Computed values

c-Si, O_i–C_i center
functional: HSE06
transition level above valence band (+1/0): 0.39 eV
transition level below conduction band (+1/0): 0.76 eV